SrScB4C4 (space group P4/m), -1% axial strain in the [110] direction
functional: DFT-r2SCAN
N(E) within ~0.2 eV of E_F: 0.098 states/eV per atom